## Ni4GeSi3 [Pm], -1% biaxial strain in the (001) plane
PBEsol results
density of electronic states g(E) within roughly 0.2 eV on either side of the Fermi level: 0.288 states/eV per atom
strain energy per atom: 2.200 meV atom⁻¹
mean in-plane stress (negative in compression): -2.862 GPa

## Pt3TeSe5 [P3m1], biaxial ε∥ = +3%, (0001) plane
MS2 results
remark: doubtful: the average over energy may be far from the value at the Fermi level itself, and can even change the other way
density of electronic states g(E) within roughly 0.2 eV on either side of the Fermi level: 0.244 states/eV per atom

## HfZrVS6 [P3m1], lattice fixed to that of HfZrVSe6
PBE+D3(BJ) results
density of electronic states g(E) within roughly 0.2 eV on either side of the Fermi level: 0.360 states/eV per atom
spin polarisation of the electronic states near the Fermi level: 91.38 %
largest local spin magnetic moment μ_spin: 1.227 μB

## ScPtCdAl [F-43m]
r2SCAN results
density of electronic states g(E) within roughly 0.2 eV on either side of the Fermi level: 0.416 states/eV per atom
average Fermi velocity: 5.438 10⁵ m/s

## MoAg [Cmmm]
TPSS results
density of electronic states g(E) within roughly 0.2 eV on either side of the Fermi level: 0.724 states/eV per atom
average Fermi velocity: 5.434 10⁵ m/s

## HgMgSeTe [R3m]
PBE+D3 results
density of electronic states g(E) within roughly 0.2 eV on either side of the Fermi level: 0.343 states/eV per atom
average Fermi velocity: 4.382 10⁵ m/s

## Cu6GaGe [Pmm2], lattice fixed to that of Cu6GaSn
PBEsol results
density of electronic states g(E) within roughly 0.2 eV on either side of the Fermi level: 0.295 states/eV per atom

## Hf2AuAl3 [R-3m], biaxial ε∥ = +1.2%, (11-20) plane
vdW-DF-cx results
density of electronic states g(E) within roughly 0.2 eV on either side of the Fermi level: 0.706 states/eV per atom
strain energy per atom: 4.485 meV atom⁻¹
mean in-plane stress (negative in compression): 3.324 GPa

## LaRu2As2 [I4/mmm]
PW91 results
density of electronic states g(E) within roughly 0.2 eV on either side of the Fermi level: 0.503 states/eV per atom

## Hf2TiWSi4 [Pmmm], at 12 gigapascals
SCAN results
density of electronic states g(E) within roughly 0.2 eV on either side of the Fermi level: 0.473 states/eV per atom

## In4CN3 [Pm-3m], lattice fixed to that of Hf4CN3
PBE results
density of electronic states g(E) within roughly 0.2 eV on either side of the Fermi level: 0.287 states/eV per atom

## TiW4 [R-3m]
PBE results
density of electronic states g(E) within roughly 0.2 eV on either side of the Fermi level: 0.465 states/eV per atom

## Y2NiAlO6 [P4/mmm], at 4.5 gigapascals
PBE results
density of electronic states g(E) within roughly 0.2 eV on either side of the Fermi level: 0.096 states/eV per atom
spin polarisation of the electronic states near the Fermi level: 2.07 %

## PtPb4 [Ccce]
WC results
density of electronic states g(E) within roughly 0.2 eV on either side of the Fermi level: 0.404 states/eV per atom

## VIrSi [P-62m]
vdW-DF-C09 results
density of electronic states g(E) within roughly 0.2 eV on either side of the Fermi level: 0.899 states/eV per atom
spin polarisation of the electronic states near the Fermi level: 31.61 %
largest local spin magnetic moment μ_spin: 1.154 μB

## NiTi2 [Fm-3m]
r2SCAN results
density of electronic states g(E) within roughly 0.2 eV on either side of the Fermi level: 1.580 states/eV per atom

## PdFe [P4/mmm], lattice fixed to that of NiFe
PBE results
density of electronic states g(E) within roughly 0.2 eV on either side of the Fermi level: 0.617 states/eV per atom
average Fermi velocity: 4.747 10⁵ m/s
spin polarisation of the electronic states near the Fermi level: -8.90 %
largest local spin magnetic moment μ_spin: 2.550 μB
measured: unstrained PdFe (disordered fcc, Fm-3m): ordered moment 2.85 μB (for Fe, atomically disordered, neutron diffraction)

## cubic perovskite BaNbO3 [Pm-3m]
r2SCAN results
density of electronic states g(E) within roughly 0.2 eV on either side of the Fermi level: 0.250 states/eV per atom
Hill shear modulus: 97.43 GPa
polycrystalline Young's modulus (Hill): 248.7 GPa
elastic stiffness c11: 341.1 GPa
elastic stiffness c12: 107.4 GPa
elastic stiffness c44: 86.26 GPa

## HgAuAlO4 [R3m]
PBEsol results
density of electronic states g(E) within roughly 0.2 eV on either side of the Fermi level: 0.310 states/eV per atom

## VPtTe4 [P2/m]
PBE+D3(BJ) results
density of electronic states g(E) within roughly 0.2 eV on either side of the Fermi level: 0.581 states/eV per atom
spin polarisation of the electronic states near the Fermi level: 45.73 %
largest local spin magnetic moment μ_spin: 1.543 μB

## PdAuAg6 [P4/mmm], -3% strain along the [001] axis, no transverse cell relaxation
MS2 results
density of electronic states g(E) within roughly 0.2 eV on either side of the Fermi level: 0.233 states/eV per atom

## TiNbN2 [P4/mmm], ε_[001] = +1%, uniaxial
rev-vdW-DF2 results
density of electronic states g(E) within roughly 0.2 eV on either side of the Fermi level: 0.455 states/eV per atom
average Fermi velocity: 8.038 10⁵ m/s
strain energy per atom: 2.039 meV atom⁻¹
uniaxial tensile stress (negative in compression): 6.024 GPa

## ordered Sn1.5Ge0.5C [I-4m2]
PBE results
remark: doubtful
density of electronic states g(E) within roughly 0.2 eV on either side of the Fermi level: 0.127 states/eV per atom

## NdIr3B2 [P6/mmm], ε_[11-20] = +1.2%, uniaxial
PBEsol results
density of electronic states g(E) within roughly 0.2 eV on either side of the Fermi level: 1.325 states/eV per atom
spin polarisation of the electronic states near the Fermi level: 88.06 %
largest local spin magnetic moment μ_spin: 3.109 μB
strain energy per atom: 1.886 meV atom⁻¹
uniaxial tensile stress (negative in compression): 3.841 GPa